* Cl in place of Ti at the (011) twin boundary in C54-phase TiSi2, 3.53 nm⁻² solute, setting a < b < c: r2SCAN + Landauer transport (remark: this method missed its lab check on pure metals' clean boundaries; may not be converged) change in specific resistance relative to the clean grain boundary 1 fΩ m², area-normalized resistance 1.83 fΩ m², average electron reflection coefficient 52.8 %, Landauer conductance divided by cross-sectional area 0.2886 ×10¹⁵ S/m²
* N interstitial at the Σ5 (310)[001] symmetric tilt GB of CsCl-structured NiAl, segregant areal density 3.86 nm^-2: PBEsol + Landauer transport (remark: the same calculation in r2SCAN missed its lab check on pure metals' clean boundaries; the solute changed the boundary's structure) change in specific resistance relative to the clean grain boundary 0.331 fΩ m², area-normalized resistance 0.887 fΩ m², average electron reflection coefficient 47.2 %, Landauer conductance divided by cross-sectional area 0.5317 ×10¹⁵ S/m²